Computed values

Within ωB97M-V/C-PCM//B3LYP-D4 with no outer waters, the formation of the neutral aqueous complex [CeF4(H2O)4] from [CeF3(H2O)5]⁺ and F⁻ with release of H2O (remark: the same calculation in ωB97M-V/SMD missed its lab check) is found to have a log K for binding at 25 °C of 22.8.

The Cu<sub>Si</sub> defect in α-quartz SiO<sub>2</sub> [#154] (charge +1, spin 2, about C2 symmetry, nucleus: Cu with 4 O at 1.74 to 1.99 Å, part of the defect and with the most spin) was studied in r2SCAN on HSE06 geometries (remark: transition-metal guests' couplings missed their lab check; a lower, rearranged state exists; the orbital term is left out, and may be large), where its dipolar ⁶³Cu hyperfine coupling A<sub>dip</sub> (A∥ = A<sub>iso</sub> + 2A_dip) equals 55.3 MHz.

an isolated neutral Be–F atom pair (unrestricted formalism, lowest electronic state obtained) was studied in scalar-relativistic r2SCAN, where its ⟨S²⟩ at 0.05 Å equals 0.77, its ⟨S²⟩ at 0.07 Å equals 0.77, its ⟨S²⟩ at 0.1 Å equals 0.76, its ⟨S²⟩ at 0.125 Å equals 0.75, its ⟨S²⟩ at 0.15 Å equals 0.75 and its ⟨S²⟩ at 0.2 Å equals 0.75.

the layered Ruddlesden-Popper perovskite Sr<sub>4</sub>Ti<sub>3</sub>O<sub>10</sub> ((001) film at -3% biaxial strain, space group Cmce, the ideal Ruddlesden-Popper cell's axes a ≤ b) was studied in PBEsol on r2SCAN+rVV10 geometries (remark: this method missed its lab check; the Ruddlesden-Popper cell can't hold tilts that may lower it), where its electronic dielectric constant along a equals 5.83, its high-frequency dielectric constant along b equals 5.83 and its electronic (ion-clamped) permittivity along c equals 5.42.

Within DFT-r2SCAN, an In atom (neighbours O at 2.13, 2.17, 2.20 and 2.32 Å; nearest metal Zn at 2.97 Å; 2.26 Å from the defect) with the most spin in its sphere at an O vacancy (charge +1; the missing O was bonded to 2 In, 1 Ga and 1 Zn; nearest metals Zn at 2.2 Å, In at 2.3 Å, In at 2.3 Å, Ga at 2.5 Å and Zn at 3.3 Å) in InGaZnO<sub>4</sub> in the amorphous phase (remark: a learned potential made the glass; the structure isn't a minimum in HSE06; it may ionize in a larger cell; this form is never the stable one in HSE06) is found to have a s-projected atomic spin population (PAW sphere) of 0.147 electrons, a n<sub>p</sub>↑ − n<sub>p</sub>↓ within the atomic PAW sphere of 0.074 electrons and a local d spin magnetization in the PAW sphere of 0.001 electrons.

gaseous Sb(OH)2 (name: dihydroxoantimony) was studied in ωB97X-D3(BJ), where its charge on the Sb atom from Hirshfeld population analysis (HPA) equals 0.41 e, its Hirshfeld charge per hydroxo ligand equals -0.20 e, its unpaired spin population on antimony from Hirshfeld analysis equals 0.86 and its Hirshfeld spin population per hydroxo ligand equals 0.07.

gaseous RuI2(CO) (name: carbonyldiiodoruthenium) was studied in ωB97M-V//ωB97X-D3(BJ) (remark: not checked against measurements), where its vertical ionisation energy (VIE) equals 8.83 eV and its adiabatic electron affinity equals 3.33 eV.

Within PBEsol on rescaled r2SCAN geometries, a free-standing [001] nanowire (d = 0.61 nm) of tetragonal Al<sub>3</sub>Ti [#139] (D022 structure, 16 atoms per repeat, as Al12Ti4) (remark: this method missed its lab check on elements' work functions; partly reconstructed from the ideal cut) is found to have a Φ of 4.25 eV.

Within DFT-r2SCAN, the W<sub>Zn</sub> defect in zinc blende ZnSe [#216] (remark: the spin is unsure) is found to have an unpaired-electron count n<sub>unp</sub> at a net charge of +2 of 2 and a local magnetic moment on the W atom in charge state +2, within its PAW sphere of 1.61 μB.

Within harmonic transition-state theory on RPBE//rev-vdW-DF2, the surface reaction cyclo[CH<sub>2</sub>CH<sub>2</sub>CHCHCH](ads) → CpH(ads) + H(ads) on Ru(10-11) is found to have a log10(k<sub>f</sub>/s⁻¹) at 200 °C of 12.4, a log10(k<sub>f</sub>/s⁻¹) at 300 °C of 12.6, a log10(k<sub>f</sub>/s⁻¹) at 400 °C of 12.7 and a log10 of the backward rate constant in site⁻¹ s⁻¹ at 300 °C and unit coverages of 8.6.

Within PBEsol on HSE06 geometries, Ge on N's site in wurtzite GaN [P63mc] (charge +2, spin 3/2, about C3v symmetry, nucleus: Ge with 4 Ga at 2.39 to 2.41 Å, part of the defect and with the most spin) is found to have a C<sub>Q</sub>(⁷³Ge) of -0.09 MHz and a local spin population from Voronoi analysis of 1.131 electrons.

2-atom iridium cluster on the (110) surface of molybdenum (lowest-energy isomer identified, without surface reaction) was studied in RPBE (remark: the same calculation in r2SCAN+rVV10 missed its lab check), where its cluster binding energy per atom vs. separated adatoms on the surface (positive = bound) equals -0.02 eV, its energy to remove one atom from the cluster as an isolated adatom equals -0.03 eV, its excess energy per atom relative to the bulk metal equals -0.14 eV and its mean adsorption energy per atom relative to free atoms (positive = exothermic) equals 6.67 eV.

Sb on Si's site next to Zn on Si's site in diamond cubic Si [Fd-3m] (charge 0, spin 1/2, about Cs symmetry, nucleus: Zn with 3 Si at 2.32 to 2.40 Å and 1 Sb at 2.57 Å, part of the defect, 2.39 Å from the atom with the most spin) was studied in r2SCAN on HSE06 geometries (remark: probably depends on the cell's size; the isotropic part lacks core polarization), where its isotropic part of the zinc-67 hyperfine coupling equals -13.3 MHz and its axial component (A∥ − A<sub>iso</sub>)/2 of the ⁶⁷Zn hyperfine tensor equals 8.99 MHz.

The V<sub>O</sub>-V<sub>O</sub> associate in bromellite (BeO) (ground-state configuration in each charge state) was studied in DD-r2SCAN (remark: not checked against measurements), where its (+2/+1) charge transition level above the VBM equals 5.06 eV, its linear pressure coefficient of ε(+2/+1) − E<sub>VBM</sub> equals -22 meV/GPa and its pressure coefficient of E<sub>C</sub> − ε(+2/+1) equals 73 meV/GPa.

Within r2SCAN (VASP), S substituting for Ge at the I3-type (T2) stacking fault on the (0001) plane of hexagonal Ge [#194] (in the q = 0 charge state) is found to have a relaxation volume at a bulk-like site far from the fault plane of 4.4 Å^3.

Within r2SCAN on r2SCAN+rVV10 geometries, a Cl atom (in Cl3Hf; bonded to Hf; accepting an H bond from O; one of 3 alike) of the adsorbed product of the step O-H* + HfCl4 → O-HfCl3* + HCl on hydroxylated rutile SnO2(110), with 4.7 terminal OH and 4.7 bridging OH per nm² (adsorbate coverage of 0.78 per nm²) (remark: the product may have lower forms) is found to have an atoms-in-molecules (AIM) charge on Cl in the ground state of -0.67 e, a final-state Bader charge of Cl, including the core-hole charge of 0.07 e, an adsorbate's uptake of Bader electrons in response to core ionisation (overstates the charge transfer) of 0.19 and a range of initial-state Cl 2p3/2 core-level shifts among like atoms (max − min) of 0.26 eV.

bond scission in MoOCl<sub>2</sub>* yielding MoCl<sub>2</sub>* + O* on hexagonal MoSi<sub>2</sub>(10-11) terminated by Si atoms was studied in harmonic transition-state theory on rev-vdW-DF2 (remark: this method missed its lab check on barriers), where its log10(k<sub>f</sub>/s⁻¹) at 200 °C equals 0.5, its log10(k<sub>f</sub>/s⁻¹) at 300 °C equals 2.7 and its log10(k<sub>f</sub>/s⁻¹) at 400 °C equals 4.3.

rock salt ZnO with Mg on 16.7% of the cation sites (stress-free, one quasi-random Zn40Mg8O48 cell) was studied in DFT (LDA) (remark: the same calculation in r2SCAN+rVV10 missed its lab check), where its relative energy with respect to the wurtzite phase equals 134.5 meV per formula unit.

the gas-phase dissociation SH(NEtMe) → S(NEtMe) + H was studied in PBE0-D3(BJ)//ωB97X-D3(BJ) (remark: not checked against measurements), where its bond dissociation energy D_0 equals 2.78 eV.

Within ωB97M-V//PBE0-D3(BJ), the gas-phase reaction Ge(OtBu)4 → Ge(OH)(OtBu)3 + Me2C=CH2 (remark: not checked against measurements) is found to have a heat of reaction at 298 K (ΔH, negative if exothermic) of 69.4 kJ/mol, a ΔG (298 K, 1 bar) of 6 kJ/mol, a ΔG (500 K, 1 bar) of -39 kJ/mol and a ΔG (700 K, 1 bar) of -84 kJ/mol.

Within r2SCAN + Boltzmann transport with electron-phonon scattering, potarite (PdHg) [#123] (remark: this method missed its lab check) is found to have a ρ<sub>a</sub>(295 K), phonon-limited of 5.45 μΩ·cm, a phonon-limited electrical resistivity along c at 295 K of 2.91 μΩ·cm, a phonon-limited resistivity 3/Tr(σ) at 295 K of 4.22 μΩ·cm and an electron mean free path λ at 295 K, from the ρλ product and the phonon-limited resistivity of 29.1 nm.

Within harmonic transition-state theory on rev-vdW-DF2, the reaction Al(N(CH3)2)* + H* → Al* + HN(CH3)2* on Al-terminated Al3Ta(110) (remark: this method missed its lab check on barriers; a lower minimum lies just before the saddle) is found to have a log10 of the site-normalized forward rate constant in s⁻¹ at unit coverages, 200 °C of 3.9, a log10 of the site-normalized forward rate constant in s⁻¹ at unit coverages, 300 °C of 5.7 and a log10 of the site-normalized forward rate constant in s⁻¹ at unit coverages, 400 °C of 7.0.

Within r2SCAN+rVV10 on rev-vdW-DF2 geometries, an ordered monolayer of the thiol C18H38S (R-SH → RS* + H*, R = octadecyl, H* on a surface anion) on pristine (001) facet of monoclinic-phase HfO<sub>2</sub> (packing density 3.79 molecules/nm², 1 per supercell) (remark: not checked against measurements) is found to have a per-molecule reaction energy ΔE<sub>r</sub> (from the uncoated surface and gaseous reactant, ΔE<sub>r</sub> < 0 favorable) of -3.30 eV.

The Sb<sub>Te</sub> defect in α-GeTe (under the most favourable growth conditions for the dopant, Δμ_Sb = -0.28 eV and Δμ_Te = -0.08 eV relative to the elemental phases) was studied in r2SCAN+rVV10 with HSE06 band edges + a hydrogenic model with r2SCAN's band mass (remark: not checked against measurements), where its formation energy at the VBM for charge state 0 equals 0.88 eV.